r2SCAN+rVV10 run on clean GaN(10-10) surface under +1.5% in-plane strain, reaction Ga(CH3)3(g) → Ga(CH3)2* + CH3* (dissociative adsorption; Ga(CH3)2 goes to the N atom and CH3 to the Ga atom) at two bonded surface atoms (bare Ga and bare N), periodic surface cell, 1.35 nm² finished: length of the new Ga-N bond in the product = 1.91 Å, length of the new C-Ga bond in the product = 1.97 Å